{"formula": "CsNaTl2Cl6", "sg": "R3", "xc": "r2SCAN+rVV10", "net magnetic moment [μB/atom]": 0.0}